First-principles data

[r²SCAN] AgAu2Sb (space group P4/mmm), on the lattice of InAu2Sb (remark: doubtful): near-Fermi-level density of states (DOS, window half-width ≈ 0.2 eV) = 0.335 states/eV per atom, average electron speed at the Fermi level = 11.26 10⁵ m/s
[HSE] tetragonal Mo2Ni (space group I4/mcm, No. 140), +1.6% biaxial strain in the (001) plane: near-Fermi-level density of states (DOS, window half-width ≈ 0.2 eV) = 0.691 states/eV per atom
[HSE12s] orthorhombic In3Ta5 (space group Cmmm, No. 65), on the lattice of Zr5In3: near-Fermi-level density of states (DOS, window half-width ≈ 0.2 eV) = 0.542 states/eV per atom
[r²SCAN] orthorhombic Ag2Al6NiRu (space group Amm2, No. 38): near-Fermi-level density of states (DOS, window half-width ≈ 0.2 eV) = 0.327 states/eV per atom
[DFT-LDA] Ru2CuAl6 (space group C2/m), +2.4% uniaxial strain along [100]: near-Fermi-level density of states (DOS, window half-width ≈ 0.2 eV) = 0.218 states/eV per atom
[r2SCAN+rVV10] orthorhombic Ca2In (space group Cmc2_1, No. 36) (remark: doubtful): near-Fermi-level density of states (DOS, window half-width ≈ 0.2 eV) = 0.422 states/eV per atom
[GGA-PBEsol] hexagonal CSiZr2 (space group P6_3/mmc, No. 194), +0.5% biaxial strain in the (0001) plane: near-Fermi-level density of states (DOS, window half-width ≈ 0.2 eV) = 0.354 states/eV per atom, strain energy per atom = 0.705 meV per atom, average in-plane stress (tensile positive) = 1.437 GPa
[WC] tetragonal NbSbZr2 (space group P4/mmm, No. 123): near-Fermi-level density of states (DOS, window half-width ≈ 0.2 eV) = 0.624 states/eV per atom, average electron speed at the Fermi level = 3.965 10⁵ m/s
[DFT-LDA] tetragonal In5ZnZr4 (space group P4/mmm, No. 123): near-Fermi-level density of states (DOS, window half-width ≈ 0.2 eV) = 0.628 states/eV per atom
[r²SCAN] orthorhombic Co2Mo3Pt3 (space group Pmm2, No. 25): near-Fermi-level density of states (DOS, window half-width ≈ 0.2 eV) = 0.766 states/eV per atom, spin polarization P close to the Fermi level = -20.89 %, max. atomic spin moment ms = 1.822 μ_B
[r²SCAN] tetragonal GaInN2Ti6 (space group P4/mmm, No. 123) (remark: doubtful: the average over energy may be far from the value at the Fermi level itself, and can even change the other way): near-Fermi-level density of states (DOS, window half-width ≈ 0.2 eV) = 0.929 states/eV per atom
[optPBE-vdW] monoclinic Au2CuNi3Sn2 (space group Pm, No. 6): near-Fermi-level density of states (DOS, window half-width ≈ 0.2 eV) = 0.549 states/eV per atom
[HSE] rhombohedral CrGeMn2S6 (space group R3, No. 146), +4.5% uniaxial strain along [0001]: near-Fermi-level density of states (DOS, window half-width ≈ 0.2 eV) = 0.168 states/eV per atom, spin polarization P close to the Fermi level = 39.05 %, max. atomic spin moment ms = 3.815 μ_B
[GGA-PBEsol] AgInBi (space group R3m), on the lattice of AgInSb (remark: doubtful: it relaxed to a cell whose proportions differ from the given one's by over 8%): near-Fermi-level density of states (DOS, window half-width ≈ 0.2 eV) = 0.403 states/eV per atom, average electron speed at the Fermi level = 10.27 10⁵ m/s
[SCAN+rVV10] tetragonal RuS4Sr2 (space group I4/mmm, No. 139), at 4 GPa: near-Fermi-level density of states (DOS, window half-width ≈ 0.2 eV) = 0.592 states/eV per atom
[rVV10] rhombohedral CaO6RuSb2 (space group R3, No. 146), -4.5% uniaxial strain along [0001]: near-Fermi-level density of states (DOS, window half-width ≈ 0.2 eV) = 0.423 states/eV per atom, spin polarization P close to the Fermi level = -92.88 %, max. atomic spin moment ms = 1.321 μ_B
[HSE] cubic HgS (mercury sulfide) (space group Pm-3m, No. 221), on the lattice of PbS: near-Fermi-level density of states (DOS, window half-width ≈ 0.2 eV) = 0.608 states/eV per atom, average electron speed at the Fermi level = 7.223 10⁵ m/s
[LDA (VWN)] tetragonal Mo3Ta5 (space group P4/mmm, No. 123): near-Fermi-level density of states (DOS, window half-width ≈ 0.2 eV) = 0.846 states/eV per atom
[r²SCAN] tetragonal Co3Ni (space group I4/mmm, No. 139), -1% uniaxial strain along [110]: near-Fermi-level density of states (DOS, window half-width ≈ 0.2 eV) = 0.787 states/eV per atom, spin polarization P close to the Fermi level = -66.47 %, max. atomic spin moment ms = 1.923 μ_B, strain energy per atom = 1.071 meV per atom, longitudinal stress in uniaxial tension (+) or compression (−) = -2.975 GPa
[MS2] tetragonal Al4MoNi5 (space group P4/mmm, No. 123), +1% biaxial strain in the (001) plane: near-Fermi-level density of states (DOS, window half-width ≈ 0.2 eV) = 0.628 states/eV per atom
[GGA-PBEsol] monoclinic Ag4In3Ni (space group P2/m, No. 10): near-Fermi-level density of states (DOS, window half-width ≈ 0.2 eV) = 0.325 states/eV per atom
[DFT-LDA] trigonal CoPt2Si4W2 (space group P3m1, No. 156): near-Fermi-level density of states (DOS, window half-width ≈ 0.2 eV) = 0.494 states/eV per atom
[GGA-PBEsol] tetragonal Hf3P2Sc (space group P-4m2, No. 115): near-Fermi-level density of states (DOS, window half-width ≈ 0.2 eV) = 0.646 states/eV per atom
[r²SCAN] tetragonal Ge2Hf2Ir (space group P4/mbm, No. 127), on the lattice of Ta2IrGe2: near-Fermi-level density of states (DOS, window half-width ≈ 0.2 eV) = 0.421 states/eV per atom
[WC] tetragonal Ni3Se4V (space group P-42m, No. 111), +2% biaxial strain in the (001) plane: near-Fermi-level density of states (DOS, window half-width ≈ 0.2 eV) = 1.041 states/eV per atom
[r²SCAN] tetragonal BiO2Y2 (space group I4/mmm, No. 139): near-Fermi-level density of states (DOS, window half-width ≈ 0.2 eV) = 0.118 states/eV per atom
[r²SCAN] LiLaAu2Zn2 (space group C2/m): near-Fermi-level density of states (DOS, window half-width ≈ 0.2 eV) = 0.517 states/eV per atom, Hill-averaged shear modulus GH = 21.50 GPa, aggregate Young's modulus Y (VRH) = 59.13 GPa, VRH Poisson's ratio = 0.375, longitudinal sound speed in the polycrystalline material = 3.387 km/s, transverse wave speed cT in a polycrystalline solid = 1.515 km/s
[MS1] orthorhombic AsNi3Sr4 (space group Pmm2, No. 25): near-Fermi-level density of states (DOS, window half-width ≈ 0.2 eV) = 0.551 states/eV per atom
[GGA-PBEsol] tetragonal Cu2InY2 (space group P4/mbm, No. 127): near-Fermi-level density of states (DOS, window half-width ≈ 0.2 eV) = 0.779 states/eV per atom
[MS-PBEl] trigonal S2Te4Ti3 (space group P3m1, No. 156): near-Fermi-level density of states (DOS, window half-width ≈ 0.2 eV) = 0.399 states/eV per atom
[HSE] trigonal Hf5Ta4 (space group P-3m1, No. 164): near-Fermi-level density of states (DOS, window half-width ≈ 0.2 eV) = 0.890 states/eV per atom
[OFR2] monoclinic Ag2CuNi3Sn2 (space group Pm, No. 6): near-Fermi-level density of states (DOS, window half-width ≈ 0.2 eV) = 0.529 states/eV per atom